{"compound": "tetragonal Ta2WAl", "space_group": "#123", "system": "Ta_W^{0}, 32-atom cell, μi = μi(pure element)", "method": "r2SCAN+SOC", "formation energy [eV]": 0.00}
{"compound": "tetragonal ScSiGeTaO8", "space_group": "#119", "method": "SevenNet-0+D3(BJ) (machine-learned potential)", "elastic Debye temperature [K]": 584.8}
{"compound": "monoclinic K2CdCl4", "space_group": "#12", "method": "DFT (PBEsol)", "mean electron effective mass [m_e]": 0.42}
{"compound": "monoclinic Cs2K2Zn4Sb3P", "space_group": "#8", "method": "DFT (PBEsol)", "formation energy [eV/atom]": -0.36}
{"compound": "Hf3Au2CuAl3", "space_group": "P-62m", "method": "r2SCAN+SOC", "density of states within about 0.2 eV of the Fermi level [states/eV per atom]": 0.327}
{"compound": "trigonal Zr2NbCN2", "space_group": "#164", "system": "Si_C, 25% Si doping", "method": "DFT (PBEsol)", "density of states within about 0.4 eV of the Fermi level [states/eV per atom]": 0.340}
{"compound": "Ti3CoRu2Si3", "space_group": "Amm2", "method": "DFT (r2SCAN)", "remark": "doubtful: the cell and its end members may not have kept one structure", "energy of mixing from TiCoSi and TiRuSi in the P-62m structure [meV/atom]": 9.070}
{"compound": "tetragonal LaTa2Fe3", "space_group": "#123", "method": "BEEF-vdW", "remark": "doubtful: it includes the strain energy of another functional's geometry", "formation energy [eV/atom]": 0.02}